DFT results

Formula	Space group	Case	Theory	Result
MoTe2	-	freestanding sheet	MS2	ionization potential (IP) 5.01 eV
GeHfO8SiSn	Cmmm	(2,2) superlattice	MACE-MPA-0 (machine-learned potential)	formation energy from the elements -2.42 eV/atom
FeLi4O4Zn	P-3m1	(1,1) superlattice	PET-OMat-S (machine-learned potential)	V/N 9.0 Å³/atom
ordered Hf0.25Ti0.25Zr0.5N	Cm	(1,1) superlattice	r²SCAN	density of states within about 0.4 eV of the Fermi energy 0.365 states/eV per atom